{"compound": "zincblende CuCl", "space_group": "F-43m, #216", "method": "DFT-r2SCAN", "bulk modulus [GPa]": 57, "experiment": "bulk modulus 40 GPa (cubic ZnS type, mean cation polyhedral modulus, equals crystal's by symmetry)"}